{"formula": "HfVSe₂Te₂", "sg": "No. 8", "xc": "r2SCAN+D3(BJ)", "remark": "doubtful", "density of states within about 0.2 eV of the Fermi energy [states/eV per atom]": 0.353}
{"formula": "Sr₂AuP", "sg": "No. 160", "xc": "PET-OMat-S (machine-learned potential)", "average volume per atom [Å³/atom]": 32.4}